DFT results

Formula	Space group	System	Functional	Remark	Result
CuZn2AlTe4	I-42m	interstitial H	r²SCAN, against HSE06's band edges	-	donor ionisation energy (E_C − E_D) 1.33 eV; defect acceptor level above the valence band edge 0.86 eV; depth of the deepest CTL from the closest band edge 0.86 eV; ΔE_form(H_i, q = +1) at the VBM 1.17 eV
Ag₂HgSiSeS₃	Cm, monoclinic	interstitial hydrogen (Hᵢ)	a hydrogen-like model (on r²SCAN's band mass)	a hydrogen-like estimate	donor ionisation energy (E_C − E_D) 0.01 eV; depth of the deepest CTL from the closest band edge 0.01 eV